DFT results

Zr$_3$Ti$_3$Ge$_2$Si in P$\bar{6}$2m, #189, (10$\bar{1}$0) surface, 6.1-Å-thick slab by HISS => density of states N(E) averaged over approximately E$_F$ ± 0.2 eV 0.780 states/eV per atom
Zr$_3$FeCu in C2/m, #12, (100) surface, 3.9-Å-thick slab by HSE06 => electron work function 2.88 eV